{"compound": "C3H8S2", "space_group": "P21/c", "method": "r2SCAN+rVV10", "average Bader volume per C atom [Å³]": 10.2, "average Bader volume per H atom [Å³]": 6.1, "average Bader volume per S atom [Å³]": 25.6}
{"compound": "RhNb3S6", "space_group": "P-1", "method": "r²SCAN", "average Bader volume per Rh atom [Å³]": 14.4, "average Bader volume per Nb atom [Å³]": 12.7, "average Bader volume per S atom [Å³]": 21.1}
{"compound": "monoclinic C₁₆H₁₄BN₆Tl", "space_group": "P2₁, No. 4", "method": "r2SCAN+rVV10", "average Bader volume per Tl atom [Å³]": 33.0, "average Bader volume per B atom [Å³]": 2.4, "average Bader volume per C atom [Å³]": 10.6, "average Bader volume per N atom [Å³]": 13.2, "average Bader volume per H atom [Å³]": 7.2}
{"compound": "rhombohedral Rb₄CrNp₃S₈", "space_group": "R3̄m, No. 166", "method": "r2SCAN+rVV10", "average Bader volume per Rb atom [Å³]": 27.2, "average Bader volume per Cr atom [Å³]": 11.9, "average Bader volume per Np atom [Å³]": 20.8, "average Bader volume per S atom [Å³]": 30.8}
{"compound": "BaSrPtAl", "space_group": "R3m", "method": "r2SCAN+rVV10", "average Bader volume per Ba atom [Å³]": 42.3, "average Bader volume per Sr atom [Å³]": 37.7, "average Bader volume per Pt atom [Å³]": 42.2, "average Bader volume per Al atom [Å³]": 17.5}
{"compound": "tetragonal YTa₂Ga₄", "space_group": "I4/mmm, No. 139", "method": "r²SCAN", "average Bader volume per Y atom [Å³]": 15.4, "average Bader volume per Ta atom [Å³]": 17.5, "average Bader volume per Ga atom [Å³]": 18.5}
{"compound": "monoclinic C₃H₉ClOPdS", "space_group": "P2₁/c, No. 14", "method": "r2SCAN+rVV10", "average Bader volume per Pd atom [Å³]": 20.4, "average Bader volume per H atom [Å³]": 6.1, "average Bader volume per C atom [Å³]": 11.1, "average Bader volume per O atom [Å³]": 18.2, "average Bader volume per S atom [Å³]": 10.6, "average Bader volume per Cl atom [Å³]": 27.7}
{"compound": "Y2ScRh3", "space_group": "Cmmm", "method": "r²SCAN", "average Bader volume per Y atom [Å³]": 14.2, "average Bader volume per Sc atom [Å³]": 10.7, "average Bader volume per Rh atom [Å³]": 24.6}